Calculated properties

| compound | case | functional | remark | E_TS relative to neutral site + H2(g) [eV] |
|---|---|---|---|---|
| an O vacancy near the interface of amorphous ZrO2 on amorphous Al2O3 | 5.4 Å into the amorphous ZrO2 from interface 1, total charge 0, reaction: the O vacancy + H2 → 2 H on its cations | HISS | one path at one site in one model; the H2 is bound to the site; a doubtful saddle; no saddle lies above both ends; more than one step, with one saddle converged; not checked against measurements | 0.11 |